Calculated properties

[r2SCAN ΔSCF on r2SCAN+rVV10 geometries] TiN(111), with a full layer of NH in the places of the next N, C atom (bonded to 3 H and O; one of 4 alike) of intact adsorbed Hf(OMe)4, coverage 1.08 per nm² (remark: not checked against measurements; an idealized termination): initial-state part of the C 1s shift (relative to C bonded to 3 H and O in gaseous Hf(OMe)4, after adding the adsorbate-free surface's work function) = -1.95 eV